With rev-vdW-DF2, we obtain for CH3CHCH2 on the (111) surface of platinum a minimum adsorbate–surface C–Pt distance of 2.11 Å, a maximum C-H bond length within the adsorbate of 1.11 Å and a maximum C-C bond length within the adsorbate of 1.51 Å.